Task: estimate the PBE0-D3(BJ)//ωB97X-D3(BJ) result for the removal of one iodine atom from an isolated YCl2I molecule to leave YCl2 (remark: not checked against measurements).
Answer: D_0 3.84 eV

Q: What does B2GP-PLYP-D3(BJ)//ωB97X-D3(BJ) give for the gas-phase dissociation MoBr(CO) → MoBr + CO (remark: not checked against measurements)?
A: The D_0 is 1.44 eV.